First-principles data

tetragonal W₃Mo₅ [P-4m2], using the Ta₃Mo₅ cell parameters by r2SCAN+SOC (remark: doubtful: the average over energy may be far from the value at the Fermi level itself, and can even change the other way) → near-Fermi-level density of states (DOS, window half-width ≈ 0.2 eV) 0.502 states/eV per atom
Ag2ZnSnS4 [Pc] by PBEsol+D3(BJ) → mean atomic volume 21.7 Å3/atom
Al2HfN [Immm] by r2SCAN+D3(BJ) → E_f -0.63 eV atom⁻¹
Be2Pb3S3Se2 [R-3m] by DFT (PBEsol) → min. optical phonon freq. at Γ (imag. as negative) -134.1 1/cm